According to DFT-HSE06, Ca2PdCuAl4 (010) (Amm2, No. 38) (d_slab = 10.4 Å) (remark: doubtful: it includes the strain energy of another functional's geometry) has a γ_surf of 1.3 J/m2.
At the mBEEF level, the (110) surface of Pb3Se2Te (P2/m) (7.6 Å film) (remark: doubtful: it includes the strain energy of another functional's geometry) shows a γ_surf of 0.3 J/m2.